Computed values

1. Pd2PtP (palladium platinum phosphide) (space group Pnma): r²SCAN color coordinate L* 77, CIELAB a* 4, b* (CIELAB color) 8, chroma C* 9
2. SrMgCuGa2 intermetallic (space group Imm2): r²SCAN color coordinate L* 81, CIELAB a* -4, b* (CIELAB color) 2, chroma C* 4
3. CoCu3Be4 intermetallic (space group P4/mmm): r²SCAN color coordinate L* 87, CIELAB a* 0.00, b* (CIELAB color) 8, chroma C* 8
4. Sr3MgIn2 intermetallic (space group Cmmm): r²SCAN color coordinate L* 82, CIELAB a* -1, b* (CIELAB color) 0.00, chroma C* 1
5. Pt4CuSn intermetallic (space group C2/m): r²SCAN color coordinate L* 81, CIELAB a* 0.00, b* (CIELAB color) 8, chroma C* 8
6. PuSb (plutonium antimonide) (space group P4/mmm): r2SCAN+rVV10 color coordinate L* 74, CIELAB a* 1, b* (CIELAB color) 14, chroma C* 14
7. BaMg3Al2 intermetallic (space group C2/m): r²SCAN color coordinate L* 82, CIELAB a* 1, b* (CIELAB color) -5, chroma C* 5
8. LaGaAl2 intermetallic (space group Cmcm): r²SCAN color coordinate L* 84, CIELAB a* 1, b* (CIELAB color) 2, chroma C* 2
9. HfNiGa2 (space group Cmcm): r²SCAN color coordinate L* 76, CIELAB a* 3, b* (CIELAB color) 2, chroma C* 4
10. HfNi5P (hafnium nickel phosphide) (space group P4/mmm): r²SCAN color coordinate L* 80, CIELAB a* -3, b* (CIELAB color) 3, chroma C* 4
11. VCu3Zn2 (space group P4/mmm): r²SCAN color coordinate L* 81, CIELAB a* 0.00, b* (CIELAB color) -1, chroma C* 1
12. HfFe4Ir intermetallic (space group F-43m): r²SCAN color coordinate L* 82, CIELAB a* 0.00, b* (CIELAB color) 6, chroma C* 6
13. Sc6InAs2Se3 (space group C2/m): r²SCAN color coordinate L* 67, CIELAB a* 2, b* (CIELAB color) 6, chroma C* 6
14. TiTa5C3 (titanium tantalum carbide) (space group C2/m): r²SCAN color coordinate L* 75, CIELAB a* 1, b* (CIELAB color) 1, chroma C* 1
15. Ti3NbAl2 intermetallic (space group P-3m1): r²SCAN color coordinate L* 79, CIELAB a* 0.00, b* (CIELAB color) 2, chroma C* 2
16. SrMgAg2Ga intermetallic (space group Imm2): r²SCAN color coordinate L* 88, CIELAB a* -1, b* (CIELAB color) 7, chroma C* 7
17. ordered Sr0.5Ca0.5Al (space group Amm2): r²SCAN color coordinate L* 75, CIELAB a* 1, b* (CIELAB color) 5, chroma C* 6
18. La4RuZn2 (space group C2/m): r²SCAN color coordinate L* 80, CIELAB a* 1, b* (CIELAB color) 1, chroma C* 1
19. LaSn2Ge (lanthanum tin germanide) (space group P4/mmm): r²SCAN color coordinate L* 86, CIELAB a* 0.00, b* (CIELAB color) 1, chroma C* 1
20. PdPtAuIn intermetallic (space group Pmmm): r²SCAN color coordinate L* 83, CIELAB a* -1, b* (CIELAB color) 7, chroma C* 7
21. LaIrZn2Al intermetallic (space group Imm2): r²SCAN color coordinate L* 80, CIELAB a* 2, b* (CIELAB color) 5, chroma C* 5
22. YAu5 intermetallic (space group Cm): r²SCAN color coordinate L* 79, CIELAB a* -1, b* (CIELAB color) -2, chroma C* 3
23. NbPd6Te (niobium palladium telluride) (space group P4/mmm): r²SCAN color coordinate L* 81, CIELAB a* 0.00, b* (CIELAB color) 3, chroma C* 3
24. TaNbIrPd intermetallic (space group Pmmm): r²SCAN color coordinate L* 83, CIELAB a* -2, b* (CIELAB color) 4, chroma C* 4